r2SCAN with HSE06 band edges gives a Fe atom occupying a Ga lattice site in GaAl3N4 (Cm) a zero-phonon line for hole capture in charge state -1 of 3.63 eV, a Franck–Condon relaxation energy on hole trapping by the -1 charge state of 0.60 eV, a mean phonon energy ħω for hole capture at q = -1 of 83 meV, a lower-bound estimate of the Huang–Rhys parameter S for hole trapping in charge state -1 of 7.3, a classical hole capture barrier (q = -1) of 3.82 eV and an emission peak energy for radiative hole capture in charge state -1 of 3.03 eV.
r2SCAN+rVV10 with HSE06 band edges gives a Sb antisite on the Al site in Al4SbAs3 (P-43m) a zero-phonon transition energy for electron capture by the q = +2 defect of 0.74 eV, a reorganization energy for electron capture by the q = +2 defect of 0.24 eV, an average phonon energy for electron capture in charge state +2 of 25 meV, a lower bound to the Huang-Rhys S factor for electron capture at a centre in charge state +2 of 9.7, a classical energy barrier to non-radiative electron capture by the defect in charge state +2 of 0.26 eV and a PL peak position for radiative electron capture by the +2 charge state of 0.50 eV.